Q: What does r2SCAN molecular dynamics give for the recoil ejection of SiCl from the surface of p(2×2)-reconstructed Si(100) slab (initially adsorbate-free, tilted dimers) with Cl added at a surface density of 3.4 nm⁻² (9.252 eV center-of-mass recoil of SiCl along the outward normal, with its Si atom 1.94 Å below the highest atom and 3 Si-Si bonds to the substrate, cell area 1.18 nm², T = 0 K, one trajectory)?
A: The m(SiCl) within the atomic spheres at t = 119.84 fs is 0.22 μ_B and the m(SiCl) within the atomic spheres at t = 157.23 fs is 0.29 μ_B.